## a 3-atom Ag cluster on Cu(111), unreacted with the surface
DFT (PBEsol) results
remark: the same calculation in r2SCAN+rVV10 missed its lab check
energy of the heaped or upright form less the flat-lying form: 0.95 eV

## a free-standing (110) film of 5 cation layers cut from cubic (Fm-3m) HfO2, bare, held to its symmetry
r2SCAN+rVV10 results
remark: the same calculation in HSE06 missed its lab check; keeps its phase only while its symmetry is held; the k-mesh can miss a band edge
ionisation energy (from the bulk band edge, mean of both faces): 5.60 eV

## H interstitial near the amorphous Al2O3/amorphous InGaZnO4 interface, 1.7 Å deep in the amorphous InGaZnO4 measured from interface #1, number of bonds: 1 to O for charge +1 e, 1 to Ga and 1 to In for charge -1 e
DFT (r2SCAN) results
remark: one site in one model; one charge is only metastable; its depth differs with its charge; the same calculation in HSE06 missed its lab check
transition level above valence band of amorphous InGaZnO4 (+1/-1): 2.80 eV

## charge-compensated Y/Si co-doped polar orthorhombic HfO2 (Pca2_1) with Y on 12.5% and Si on 6.25% of cation sites and vacancies on 3.12% of O sites, 0 GPa, one Hf26Y4Si2O62 quasirandom supercell, spatially uniform +P to −P switching, cross-plane oxygen motion through Pbcm
DFT (PBEsol) results
remark: not checked against measurements; the polar phase is strongly distorted
switching barrier: 182.1 meV per formula unit
energy of the reversed state relative to the start, with the dopants left in place: 29.6 meV per formula unit
spontaneous polarization (half the charge switched along c): 74.5 μC/cm²

## a-In–Ga–Zn–O with cation ratio In:Ga:Zn = 1:3:2, Ga atom (bonded to 4 O at 1.82 to 1.90 Å) (the lower in coupling of 2 such), no defects, quench #1
HSE06 on r2SCAN geometries results
remark: such values missed their lab check; a learned potential made the glass
quadrupole coupling C_Q of ⁷¹Ga: -16.2 MHz

## (10-14) facet of NiCl2, reaction Ni(NMe3)2* + 2 Cl* → Ni vacancy + NiCl2(NMe3)2(g) at a top Ni atom (originally bonded to 5 Cl), 1.44 nm² surface cell
r2SCAN+rVV10 results
remark: not checked against measurements
desorption energy of the etch product: 1.84 eV

## iodine transfer from adsorbed Ta(NH3)I5 to the N-terminated ε-TaN(10-11) surface to form adsorbed Ta(NH3)I4
rev-vdW-DF2 results
remark: this method missed its lab check
activation barrier from the adsorbed reactant: 0.04 eV

## gaseous ReF2, name: rhenium difluoride
binary-encounter-Bethe (BEB) theory on Hartree-Fock orbitals with an ωB97M-V threshold results
remark: not checked against measurements; Hartree-Fock's electronic state may differ from DFT's
electron-impact ionization rate coefficient (Maxwellian electrons, kT = 2 eV): 1e-16 m³/s
electron-impact ionization rate coefficient (Maxwellian electrons, kT = 3 eV): 9.1e-16 m³/s
electron-impact ionization rate coefficient (Maxwellian electrons, kT = 5 eV): 6.6e-15 m³/s
electron-impact ionization rate coefficient (Maxwellian electrons, kT = 10 eV): 3.8e-14 m³/s

## α-cristobalite SiO2(101) with 4.9 single silanols per nm², Zr atom (in Cl3H2HfO3Zr; bonded to 3 O, and to 2 O of the surface) of the adsorbed product of the step Zr-O-H* + HfCl4 → Zr-O-HfCl3* + HCl (earlier: ZrCl4 binds at O-H and loses Cl as HCl, then H2O replaces the grafted group's Cl with OH, releasing HCl (three times)), coverage 0.61 per nm²
PBEsol ΔSCF on r2SCAN+rVV10 geometries results
remark: not checked against measurements; the product may have lower forms; less sure for a transition metal in a compound
core-level Zr 3d5/2 binding-energy shift (relative to Zr bonded to 4 Cl in gaseous ZrCl4): -0.85 eV

## MoOBr2(a) → MoOBr(a) + Br(a) on the Si-terminated (112) face of the tetragonal polymorph of MoSi2
rev-vdW-DF2 results
remark: this method puts whole depositions too far uphill
reaction energy (each species adsorbed separately): -0.60 eV

## AlAu2Ti (space group Fm-3m), relaxed using the r2SCAN functional
PBEsol + Boltzmann transport with a constant relaxation time results
remark: the same calculation in r2SCAN missed its lab check on Hall coefficients for a constant mean free path; the lattice has imaginary phonons at 295 K in one or more functionals
ordinary weak-field Hall coefficient at 295 K (negative if electron-like): -3.81 ×10⁻¹⁰ m³/C

## the reaction NbCp(CO)4(g) + Si2H6(g) → NbSi2(s) + 5/3 CH3CCH(g) + 4 CO(g) + 13/6 H2(g)
ωB97M(2) with measured sublimation enthalpies and rev-vdW-DF2's formation energy of the solid results
remark: the same calculation in ωB97M-V missed its lab check
reaction enthalpy at 298 K: 2.20 eV

## Ir(111), with a quarter layer of O in fcc hollows (2×2), surface Ir atom (bonded to 9 Ir, and to P of the adsorbate; 1.2 Å below the adsorbate-free surface's top heavy atom) beside reacted PH3 (split into HP (on Ir and O), OH (with O from the slab, with no bond to the surface) and H (on Ir)), coverage 0.98 per nm²
r2SCAN on r2SCAN+rVV10 geometries results
remark: other products may be lower
Bader charge of Ir (ground state): -0.15 e
Bader charge of Ir (with the core hole, counting its charge): -0.30 e

## gaseous Ca(iPr-fmd)2, iPr-fmd: N,N'-diisopropylformamidinato
PBE0-D3(BJ) results
Ca-N distance (centre to ligand): 2.326 Å
intrinsic atomic orbital charge on the central Ca: 1.73 e
Bader charge on the central Ca: 1.61 e

## fluorinated β-Ga2O3(010), with 11.6 F per nm², reaction Ga* + F* + Si(CH3)3(OCH3)(g) → Ga(OCH3)* + SiF(CH3)3(g) at a top Ga atom (originally bonded to 3 F and 2 O), 1.37 nm² cell
rev-vdW-DF2//r2SCAN+rVV10 results
remark: not checked against measurements; the surface is metastable, as it has a lower form
reaction energy of the ligand's uptake: -0.73 eV

## a-In-Zn-O (cation ratio In:Zn = 1:3), Zn atom (bonded to 4 O at 1.95 to 2.08 Å), no defects, quench #2
HSE06 on r2SCAN geometries results
remark: such values missed their lab check; a learned potential made the glass
quadrupole coupling C_Q of ⁶⁷Zn: 16.0 MHz

## freestanding Hf0.5Zr0.5O2 membrane with (-111) faces and 6 cation layers, derived from the monoclinic P21/c polymorph, Hf and Zr in alternate planes, bare, doped with 2 La for Hf and 1 O vacancy per 44 Å² cell, dopants in the middle layers
r2SCAN on r2SCAN+rVV10 geometries results
remark: not checked against measurements
solution energy (taking up hexagonal La2O3 and giving off monoclinic HfO2): 1.017 eV per La
magnitude of the change on doping in the vacuum-level step: 0.32 eV

## gas-phase dissociative electron attachment e⁻ + Me2C=CH2 → CH3CCH2 + CH3⁻, parent molecule: isobutene
r2SCAN-D4//ωB97X-D3(BJ) results
remark: not checked against measurements
thermochemical threshold energy at 0 K: 3.95 eV

## gas-phase reaction Ru(dmpd)2 → Ru(CH3C(CH2)CHC(CH2)CH2) + CH3C(CH2)CH2C(CH2)CH3, dmpd: 2,4-dimethylpentadienyl
r2SCAN-D4//PBE0-D3(BJ) results
remark: not checked against measurements
reaction enthalpy at 298 K: 413.1 kJ/mol

## gas-phase dissociative electron attachment e⁻ + Hf(iPr)Cl3 → Hf(iPr)Cl2⁻ + Cl
PBE0-D3(BJ)//ωB97X-D3(BJ) results
remark: not checked against measurements
thermochemical threshold energy at 0 K: 4.53 eV

## freestanding (110)-oriented ZrO2 thin film 10 cation layers thick, cut from the ferroelectric orthorhombic Pca2_1 phase, polar axis [001], no adsorbates
r2SCAN+rVV10 results
remark: not checked against measurements
effective coordination number in cation layer 1 (counted from the surface, mean of both faces): 5.2
effective coordination number in cation layer 2 (counted from the surface, mean of both faces): 6.6
effective coordination number in cation layer 3 (counted from the surface, mean of both faces): 6.8
effective coordination number in cation layer 4 (counted from the surface, mean of both faces): 6.8
effective coordination number in cation layer 5 (counted from the surface, mean of both faces): 6.8

## Si(001)-(2×1) with spectator H adatoms and a single As atom in the closest equivalent top-layer site without a direct bond to the reaction site, reaction Cl* + H* → HCl(g) (recombinative desorption) at the two atoms of one dimer (Si-Cl and Si-H), no H on As, 2.36 nm² surface cell
transition-state theory on RPBE//r2SCAN+rVV10 results
remark: r2SCAN+rVV10 missed its lab check on barriers; the products lie above the transition state; the saddle may be that of another motion
log10 of the rate constant of crossing the barrier in s⁻¹ (400 °C): -4.1
log10 of the rate constant of crossing the barrier in s⁻¹ (600 °C): 0.2
log10 of the rate constant of crossing the barrier in s⁻¹ (800 °C): 3.0
log10 of the rate constant of crossing the barrier in s⁻¹ (1000 °C): 4.8

## free-standing wz-GaN(10-10) (bulk space group P6_3mc, thickness of 6 cation layers), 2 by 1 cell, each surface having taken up 2 NH3 for every 33 Å²
one-shot HSE06 on r2SCAN+rVV10 orbitals and geometries results
remark: not checked against measurements; sensitive to the arrangement of H; the k-mesh can miss a band edge
ionisation energy (mean of both faces): 5.97 eV
electron affinity (mean of both faces): 2.43 eV
computed band gap (counting any surface states): 3.54 eV

## AlCl₄(ads) → AlCl₃(ads) + Cl(ads) on CoAl(110) with mixed Al/Co termination
rev-vdW-DF2 results
remark: the barrier may be too low, as DFT didn't follow the whole path
Al-Cl distance in the transition state (breaking bond): 3.00 Å
magnitude of the transition state's imaginary frequency (rigid slab): 105 cm-1
net Bader charge on the adsorbate in the transition state: -1.08 e
zero-point correction to the forward barrier: -0.01 eV